Calculated properties

Task: estimate the r²SCAN-D4//ωB97X-D3(BJ) result for gaseous GeH3(OMe) (name: methoxygermane) (remark: not checked against measurements; the ion is at best metastable).
Answer: adiabatic electron affinity -0.47 eV and anion vertical detachment energy 1.21 eV

Task: estimate the ωB97M-V//ωB97X-D3(BJ) result for gaseous Mo(CO)(CNMe) (name: carbonyl(methyl isocyanide)molybdenum) (remark: not checked against measurements; unsure, as CCSD(T) disagrees; a ground state's spin is unsure).
Answer: adiabatic electron affinity 0.90 eV

Q: What does PBE0-D3(BJ)//ωB97X-D3(BJ) give for gaseous SiMe3(OAc) (name: (acetato)trimethylsilane) (remark: not checked against measurements; the ion is at best metastable)?
A: The adiabatic electron affinity is -0.88 eV and the anion vertical detachment energy is 1.29 eV.

Task: estimate the ωB97M-V//ωB97X-D3(BJ) result for gaseous SiHClBr2 (name: dibromochlorosilane) (remark: not checked against measurements).
Answer: adiabatic electron affinity 0.83 eV and anion vertical detachment energy 2.71 eV